Calculated properties

DFT (PBE) gives PdNiGe2 (P21/m, monoclinic) a minimum atomic pair distance r_min of 2.355 Å.
DFT (PBE) gives a neutral C interstitial in EuGe2-type CaSi2 (P-3m1) (27-atom cell) a DOS near EF (about ±0.4 eV) of 0.189 states/eV per atom.